Calculated properties

## monoclinic Sc$_5$GeS$_5$ [C2/m], $\mathrm{Se_{S}}$ center (site 2 of 3), 1 out of 20
DFT (PBEsol) results
substitution energy E$_{sub}$: 0.56 eV

## RhCu3 [I4/mmm], (100) surface, 3.7 Å film
r²SCAN+SOC results
surface energy: 1.92 J/m^2

## trigonal Ag$_5$Cu$_4$ [P$\bar{3}$m1], (10$\bar{1}$1) surface plane, 9.5 Å slab
HSE06 hybrid DFT results
theoretical band gap E$_g$: 0.00 eV

## tetragonal Mg$_2$RuPt$_9$ [P4/mmm], $\mathrm{V_{Pt}}^{0}$ center (site 3 of 4), 24-atom simulation cell
HSE12s results
density of states N(E) averaged over approximately E$_F$ ± 0.4 eV: 0.573 states/eV per atom